Task: estimate the r2SCAN meta-GGA result for the recoil ejection of H2O from the surface of a-InGaZnO4, initially bare, after adding HF at 7.7 nm⁻² (surface-normal impulse toward the vacuum on all of H2O, linked to the slab by 1 O–Zn bond, its O located 0.65 Å below the uppermost atom, 1.16 nm² cell at 0 K) (remark: a learned potential made the glass).
Answer: pre-kick O-Zn surface-attachment bond length 2.08 Å, average intra-group O-H bond length before the kick 0.99 Å, group Bader charge q_Bader before recoil 0.05 e, q_Bader of the kicked O (before the kick) -1.32 e and average net atomic charge (Bader) per Zn atom bonded to it before the recoil is applied 1.43 e